[transition-state theory on RPBE with r²SCAN+rVV10's prefactor] single Mo adatom on Ta(110) with Al in a quarter of its top layer (remark: not checked against measurements; the added element's arrangement is assumed; the prefactor is assumed, and may be tenfold off): rate constant kex(25 °C) per path for exchange with a surface atom = 5e-12 s⁻¹, rate constant kex(100 °C) per path for exchange with a surface atom = 3.5e-07 s⁻¹, rate constant kex(250 °C) per path for exchange with a surface atom = 0.12 s⁻¹, rate constant kex(400 °C) per path for exchange with a surface atom = 140 s⁻¹